When In3N6Sc2Y (C2/m) (biaxial ε∥ = +1%, (010) plane) is calculated with GGA-PBE (remark: doubtful), the mean electron mass is 0.21 m_e. We ran GGA-PBEsol on HfO6Pb2Ti (Fm-3m) (remark: doubtful) and found that its mean electron mass is 0.76 m_e. When GeO8Si2Ti (P3m1) (at a pressure of 20 GPa) is calculated with rSCAN, the mean electron mass is 0.86 m_e. We ran GGA-PBEsol on Pb3SnZr2O9 (Cmmm) (remark: doubtful) and found that its mean electron mass is 0.30 m_e. When Y2ScInN4 (R3m) (-4.5% biaxial strain in the (0001) plane, other dimensions held) is calculated with GGA-PBE, the mean electron mass is 0.34 m_e. We ran rev-vdW-DF2 on I6PbSn (R3) (uniaxial strain ∥ [11-20]: -1.6%) (remark: doubtful) and found that its mean electron mass is 0.83 m_e. We ran r²SCAN on Al2LuO6Y (P-3m1) (uniaxial strain ∥ [0001]: +3.6%) and found that its mean electron mass is 0.39 m_e. When Al2GaInO6 (R3) (strained +2.25% in shear between [1-100] and [0001]) is calculated with GLLB-SC (remark: doubtful: the differences between the cells may be largely numerical noise or rounding), the mean electron mass is 0.35 m_e. When NaCuS (P4/nmm) (+1% biaxial strain in the (001) plane) is calculated with LDA, the mean electron mass is 0.11 m_e. We ran r2SCAN+SOC on a 2D sheet of indium monoselenide (InSe) and found that its mean electron mass is 0.19 m_e. When CdPbSe2 (R-3m) is calculated with GGA-PBEsol (remark: doubtful: the gap is so narrow that the bands may be inverted), the mean electron mass is 0.19 m_e. Measurements on unstrained SiC (6H, P63mc) find an electron mass of 0.69 m_e. When 6H-silicon carbide (biaxial ε∥ = +1.5%, (0001) plane) is calculated with GLLB-SC, the mean electron mass is 0.47 m_e. We ran GGA-PBE on CsLu2RbSe4 (P1) (remark: doubtful) and found that its mean electron mass is 0.48 m_e. In experiments on AgBr (Fm-3m), the electron mass is 0.2875 m_e (polaron mass, extrapolated to 0 K, cyclotron resonance). We ran GGA-PBEsol on rock-salt silver bromide (Fm-3m) and found that its mean electron mass is 0.18 m_e. When alpha-mercurous molybdate is calculated with GGA-PBEsol, the mean electron mass is 0.56 m_e. We ran optB86b-vdW on K3NaO6Te2 (P-3) (biaxially strained by -3.6% in the (0001) plane, cell otherwise fixed) and found that its mean electron mass is 1.16 m_e. When La2TiO5 (Pnma) (-2% biaxial strain in the (001) plane) is calculated with r²SCAN, the mean electron mass is 2.14 m_e. We ran PW91 on Al3InO6 (Cm) (biaxial ε∥ = -1%, (001) plane) and found that its mean electron mass is 0.35 m_e. We ran rev-vdW-DF2 on ruthenium tetroxide (RuO4) (C2/c) (at a pressure of 2 GPa) and found that its mean electron mass is 2.58 m_e. We ran GGA-PBE on Sr2HfSnO6 (I4/m) and found that its mean electron mass is 0.39 m_e. When Cd3PbS3Se (P3m1) is calculated with r²SCAN, the mean electron mass is 0.31 m_e. We ran GGA-PBE on Al2Ga2GeO8 (C2/m) and found that its mean electron mass is 0.34 m_e. When AsGa3PSb (Imm2) is calculated with GGA-PBEsol (remark: doubtful: the gap is so narrow that the bands may be inverted), the mean electron mass is 0.03 m_e. We ran PBEsol+D3 on Al3As2In3P4 (Cm) (biaxial ε∥ = +0.8%, (010) plane) and found that its mean electron mass is 0.13 m_e.